Calculations on perovskite potassium magnesium trifluoride with PBEsol, Reuss's bound at 300 K yield a Reuss lower bound on the bulk modulus at T = 300 K from GGA-PBEsol of 66 GPa. Experimentally, it has a bulk modulus of 75.11 GPa (cubic perovskite, 293 K, adiabatic, from single-crystal elastic constants, ultrasonic pulse).